An O atom (neighbours Zn at 1.81 Å (which has 3 O), Ga at 1.84 Å (4 O), In at 2.07 Å (4 O); 2.31 Å from the defect) at an O vacancy (charge +2; the missing O was bonded to 2 In and 2 Zn; nearest metals In at 2.4 Å, Zn at 2.4 Å, Zn at 2.5 Å, In at 2.7 Å and Ga at 3.4 Å) in reduced-density amorphous InGaZnO4 (ρ = 5.24 g cm⁻³) was studied in LAK on r²SCAN geometries (remark: such values missed their lab check; a learned potential made the glass), where its electric quadrupole coupling constant C_Q of the O-17 nucleus equals 5.73 MHz and its η_Q equals 0.14.